{"formula": "Zn2Ni3Ca", "sg": "Cmmm", "xc": "r²SCAN", "calculated VBM–CBM gap [eV]": 0.00}
{"formula": "CuLa3SiS7", "sg": "P63", "xc": "a photovoltaic cell's simulation (drift-diffusion, with HSE06's gap and AMSET on r2SCAN's bands)", "power conversion efficiency under 520 nm laser illumination [%]": 0.00}
{"formula": "CoSeO4·5H2O", "sg": "P-1", "xc": "the RPA on the spins' coupling (on r2SCAN+U's orbitals)", "remark": "too small to rank the orders", "RPA energy difference ΔE = E(AFM) − E(FM) [meV per magnetic atom]": 0.0}
{"formula": "SrLi2Br4", "sg": "C2/m", "xc": "AFQMC on cohesion (against r2SCAN+rVV10)", "change in cohesive energy on going from DFT to auxiliary-field QMC [eV per atom]": 0.00}
{"formula": "Mo4Pr2O15", "sg": "P-1", "case": "(201) facet", "xc": "r²SCAN", "specific surface energy [J m⁻²]": 0.52}
{"formula": "spinel CoFe2O4", "sg": "Fd-3m", "xc": "r2SCAN+U", "calculated E_g (direct) [eV]": 1.78}
{"formula": "Th3B2C3", "sg": "P2/m", "xc": "r2SCAN+rVV10", "E_f [eV per atom]": -0.55}
{"formula": "NbRuSr2O6", "sg": "I4/m", "xc": "r²SCAN", "ρ [g/cm^3]": 6.15, "decomposition energy ΔE_d (compound minus competing phases) [meV per atom]": 7, "cohesive energy (E_coh) [eV per atom]": 6.03, "DOS at the Fermi level [per eV per atom]": 0.27}
{"formula": "NiMg3O4", "sg": "Pm-3m", "xc": "r2SCAN+U+rVV10", "volume [Å³ per atom]": 9.2}
{"formula": "NaC2H3N4·2H2O", "sg": "P-1", "xc": "r2SCAN+rVV10", "volume [Å³ per atom]": 8.9}
{"formula": "MnZrSi", "sg": "Pnma", "case": "(101) facet", "xc": "r²SCAN", "specific surface energy [J m⁻²]": 2.20}
{"formula": "ScV3O9", "sg": "C2/c", "xc": "r2SCAN+U", "E_f [eV per atom]": -2.65}
{"formula": "CeNiC2", "sg": "Amm2", "xc": "r²SCAN", "ρ [g/cm^3]": 7.02, "decomposition energy ΔE_d (compound minus competing phases) [meV per atom]": -46, "cohesive energy (E_coh) [eV per atom]": 6.30, "DOS at the Fermi level [per eV per atom]": 0.46}
{"formula": "Ti2Zn2In", "sg": "P4/m", "xc": "r²SCAN", "ρ [g/cm^3]": 6.80, "decomposition energy ΔE_d (compound minus competing phases) [meV per atom]": 87, "cohesive energy (E_coh) [eV per atom]": 3.14, "DOS at the Fermi level [per eV per atom]": 0.46}
{"formula": "gugiaite (BeCa2Si2O7)", "xc": "r²SCAN", "ρ [g/cm^3]": 3.12, "decomposition energy ΔE_d (compound minus competing phases) [meV per atom]": -11, "cohesive energy (E_coh) [eV per atom]": 6.34, "experiment": "density 3.113 g/cm³ (gugiaite, X-ray density)"}
{"formula": "Sc3Ni3Al", "sg": "Cmcm", "case": "(021) surface, no spin", "xc": "r²SCAN", "specific surface energy [J m⁻²]": 1.60}